First-principles data

We ran RPBE on Sc at the fcc Cu Σ5 (210)[001] symmetric tilt GB (one solute per 0.86 nm² of boundary area) (remark: only its sign in r2SCAN was checked against measurements) and found that its Rice-Wang change in work of separation per solute atom, solute left in its as-cleaved position (negative if embrittling) is 0.43 eV.
When Si segregant at the Σ3 (111)[11̄0] STGB in bcc W (one solute per 0.70 nm² of boundary area) is calculated with RPBE (remark: only its sign in r2SCAN was checked against measurements), the Rice-Wang ΔW_sep per solute, most favorable free-surface site on either side of the fracture (< 0 embrittling) is -0.54 eV.
When Sn at a Σ = 19 (116)[11̄0] symmetric tilt GB in body-centred cubic Mo (one solute per 0.61 nm² of boundary area) is calculated with DFT (r2SCAN) (remark: only its sign was checked against measurements), the Rice-Wang change in work of separation per solute atom, solute left in its as-cleaved position (negative if embrittling) is -1.17 eV and the change in work of separation per area, solute retained at the site exposed by cleavage is -0.31 J m-2.
When S substituting for Mo at the coincidence interface of tetragonal MoSi2(110) with β-Si3N4(0001) (A = 0.53 nm² per solute, coincidence lattice of 3:1 surface meshes, azimuthal rotation 29.9°, Si₃N₄ strained by 3.1% and 2.8%) is calculated with DFT (r2SCAN) (remark: this method missed its lab check; an idealized interface, with no sites tried inside the Si3N4; the fracture surfaces are metastable), the Δ(2γ_int) per solute atom in the Rice-Wang model, solute on the MoSi₂ fracture surface (negative = embrittling) is -1.36 eV and the change in Griffith work of interfacial separation due to the solute, per unit area, solute on the MoSi₂ free surface after cleavage is -0.41 J m-2.